Q: What does rev-vdW-DF2 give for an ordered monolayer of the thiol C6HF5S (R-SH → RS* + H*, R = pentafluorophenyl, H* on a surface anion) on bare monoclinic WO3(001) (remark: not checked against measurements; a small difference, which magnifies errors; at one density or more, protons moved, so the layer isn't quite the equation's product)?
A: The differential reaction energy per molecule from 1.84 to 3.69 molecules/nm² (negative = favorable) is -0.9 eV.

Task: estimate the rev-vdW-DF2 on r²SCAN+rVV10 geometries result for one He atom in non-crystalline TiSi2O6 (at one cell's lowest site, centred 2.76 Å from the nearest atom of the undisturbed glass, closest contact He to O 2.84 Å) (remark: not checked against measurements; a learned potential made the glass; bonds of the glass change; counted from a lower form of the glass).
Answer: solution energy (relative to the free gas, negative if bound) -0.04 eV

Task: estimate the HSE06-D3(BJ) on r²SCAN+rVV10 geometries result for one B atom on free-standing monolayer 1H-MoS2 with O in place of one S of the upper face (remark: r2SCAN+rVV10 missed the one such barrier measured; bonds of the sheet break open; a trap on the path costs more to leave; only between two bound sites, not for getting free; partly strain, at r2SCAN+rVV10's lattice constant).
Answer: above-to-below crossing barrier from the landing site 1.15 eV and penetration barrier from the lower side, relative to the initially adsorbed state 1.20 eV

Task: estimate the HSE06 on r²SCAN geometries result for a Ga atom (neighbours O at 1.82, 1.85, 1.88 and 1.88 Å; nearest metal Ga at 3.06 Å; 2.41 Å from the defect) at interstitial H (charge +1; as a hydroxyl; nearest metals Ga at 2.4 Å, Ga at 2.6 Å, In at 2.7 Å, Ga at 2.8 Å and Ga at 3.0 Å) in amorphous In-Ga-Zn oxide (In:Ga:Zn = 2:3:1) (remark: such values missed their lab check; a learned potential made the glass).
Answer: NQCC C_Q for Ga-71 -15.0 MHz and EFG asymmetry parameter η 0.58

Q: What does rev-vdW-DF2 give for HCl on Si-terminated tetragonal WSi2(112) with 7.2 preadsorbed N atoms per nm² (1.24 nm² cell) (remark: this method missed its lab check on clean surfaces; the surface itself rearranges; an adsorbed state may be short-lived)?
A: The ΔE_ads (negative for stable adsorption) is -0.31 eV and the change in E_ads with respect to the pristine surface (positive = less strongly bound) is -0.04 eV.

Task: estimate the rev-vdW-DF2//r²SCAN+rVV10 result for the etch reaction MnCl2(s) + C2H6(g) → MnCl(C2H5)(g) + HCl(g) of MnCl2(s) (space group R-3m) (remark: only r2SCAN+rVV10 has a lab check's verdict).
Answer: ΔE_overall per atom removed 4.01 eV

Task: estimate the HSE06 result for the nitrogen–zirconium complex (N_i–Zr_Hf) in m-HfO2 (charge 0, spin 1/2, about C1 symmetry, nucleus: Zr with 7 O at 2.05 to 2.32 Å and 1 N at 2.73 Å, part of the defect, 2.73 Å from the atom with the most spin) (remark: this charge is never the stable one; the isotropic part lacks core polarization).
Answer: ⁹¹Zr dipolar hyperfine term T (A∥ = a_iso + 2T) -0.69 MHz

Q: What does G0W0 from r²SCAN + r²SCAN relaxation energies give for Ta on Al's site in InAlP2 (space group P-4m2) (remark: spin-orbit coupling matters here, and is left out; less sure for a partly filled d or f shell; not converged with the cell's size; not checked against measurements)?
A: The trap level Et − Ev (2+/+) is 0.74 eV.

Task: estimate the HSE06 on r²SCAN geometries result for GaN (space group P63mc) doped with 2.7×10²¹ cm⁻³ Ca (6.25% of the Ga sublattice) (periodic array of neutral dopants, at the undoped r2SCAN lattice, no spin-orbit coupling) (remark: not checked against measurements).
Answer: ΔEC on doping (host-core aligned) 0.111 eV, retained spectral weight at the conduction band minimum (CBM) 94 %, atom-projected weight of Ca at the conduction band edge EC 0.4 % and CB edge exchange splitting (minority spin minus majority spin) 0.029 eV

Task: estimate the LAK on r²SCAN+rVV10 geometries result for O-doped 2H-MoS2 (P63/mmc, 6.25% of S sites substituted, 2.3×10²¹ cm⁻³) (bulk layered crystal, periodic array of neutral dopants, at the undoped r2SCAN+rVV10 lattice, no spin-orbit coupling) (remark: not checked against measurements; other states lie between the host-like edges).
Answer: theoretical minimum filled-to-empty band gap E_gap of the doped material across the Brillouin-zone sampling points 0.764 eV

Task: estimate the RPBE//rev-vdW-DF2 result for MoOCl(a) → MoO(a) + Cl(a) on Si-terminated Mo3Si(110) predosed to a coverage of 11.8 O atoms/nm² (1.35 nm² cell) (remark: the surface itself rearranges; the layer rearranges into a higher form than its reference, and a lower one may exist; the layer has a lower arrangement that the search missed; the barrier may be too high, as the path starts above the reactants' lowest state).
Answer: activation energy from the adsorbed reactant 1.98 eV

Task: estimate the LAK on r²SCAN geometries result for an O atom (bonded to 2 In and 1 Ga; 2.30 Å from the defect) at interstitial H (charge +1; as a hydroxyl; nearest metals Ga at 2.4 Å, In at 2.6 Å, Ga at 3.1 Å, Ga at 3.2 Å and In at 3.2 Å) in amorphous In-Ga oxide (In:Ga = 1:2) (remark: such values missed their lab check; a learned potential made the glass; includes a lasting rearrangement of the glass).
Answer: ¹⁷O quadrupole coupling C_Q (eQV_zz/h) 5.22 MHz

Task: estimate the HSE06 ΔSCF on r²SCAN+rVV10 geometries result for a Si atom (in C3H9Si; bonded to 3 C, and to O of the surface) of reacted SiMe3Cl (split into C3H10OSi (with OH from the slab, with no bond to the surface) and Cl (on Zn)) on hydroxylated wurtzite ZnO(10-10) (OH_t 3.0 nm⁻², OH_br 3.0 nm⁻², H2O 3.0 nm⁻²) (coverage 0.75 per nm²) (remark: not checked against measurements; other products may be lower).
Answer: Si 2p3/2 core-level shift with respect to Si bound to 3 C and Cl in gaseous trimethylchlorosilane -1.16 eV

Task: estimate the r²SCAN+rVV10//rev-vdW-DF2 result for SiH2SiH2* → 2 SiH2* on Si/Ti-terminated Ti5Si3(0001) (remark: not checked against measurements; run without spin, with rev-vdW-DF2's change with spin added; the program warned about an electronic state).
Answer: reaction energy with each species adsorbed separately -0.52 eV

Task: estimate the LAK on r²SCAN geometries result for a Zn atom (bonded to 4 O; 3.27 Å from the defect) at interstitial H (charge -1; as a hydroxyl; nearest metals Zn at 2.5 Å, Ga at 2.5 Å, Ga at 2.6 Å, Zn at 2.9 Å and Ga at 3.1 Å) in amorphous In-Ga-Zn-O (In:Ga:Zn = 1:2:1) (remark: such values missed their lab check; a learned potential made the glass; it may ionize in a larger cell; metals trap two of the electrons, and in HSE06 such forms are almost never as stable as charge +1; includes a lasting rearrangement of the glass).
Answer: C_Q(⁶⁷Zn) 17.5 MHz

Q: What does HSE06 give for the oxygen–magnesium complex (O_i–Mg_Si) in 4H-SiC (4H polytype, charge +1, spin 1/2, on the quasi-cubic site of Si, about C1 symmetry, nucleus: Si with 4 C at 1.86 to 1.88 Å, 1.86 Å from the atom with the most spin, the lower in isotropic coupling's size of 2 such) (remark: the isotropic part lacks core polarization)?
A: The ²⁹Si A-tensor principal component of least magnitude is 28.5 MHz, the ²⁹Si principal hyperfine coupling constant (intermediate in magnitude) is 29.1 MHz and the largest-magnitude principal value of the ²⁹Si hyperfine tensor is 30.5 MHz.